Calculated properties

According to r2SCAN, the (100) surface of tetragonal La3Co2Si2N3 (No. 139) (5.7 Å film) has a ⟨d_NN⟩ of 2.119 angstrom, a distance between the top and bottom atomic planes of the slab of 3.950 angstrom and a shortest interatomic distance of 1.739 angstrom. At the r2SCAN+rVV10+SOC level, a two-dimensional (2D) nanosheet of rhombohedral Li2TeI6 (No. 148) (1 layer) shows a formation energy of -0.90 eV atom⁻¹. At the HSE06 level, the (0001) surface of rhombohedral Sc4RhNi2 (No. 166) (14.4 Å film) shows a D(E) averaged from about 0.2 eV below to about 0.2 eV above E_F of 0.363 states/eV per atom. According to vdW-DF-C09, the (10-10) surface of MnPdS2 (R-3m) (5.4 Å film) (remark: doubtful: it includes the strain energy of another functional's geometry) has a surface energy σ of 0.83 J m⁻². At the PET-MAD-S 1.6 (machine-learned potential) level, the (100) surface of monoclinic MgPd2Ag6 (No. 12) (11.5 Å film) shows a surface energy σ of 1.17 J m⁻². At the PBEsol level, cubic K3CrH6 (No. 225) shows a net spin moment of 0.30 μ_B/atom. At the HSE06 level, tetragonal Pt5GeP (No. 123) shows a calculated energy gap of 0.00 eV. According to PBEsol, the neutral V(Rh) defect in tetragonal FeRh2Pt (No. 123) (32-atom cell) has a D(E) averaged from about 0.4 eV below to about 0.4 eV above E_F of 1.037 states/eV per atom, a near-E_F spin polarization of 6.09 % and a highest spin moment of any atom of 3.147 μB.